Simulation summary

Cd4HgSeTe4 (Imm2) / DFT-PBEsol / atomic volume 33.0 Å3/atom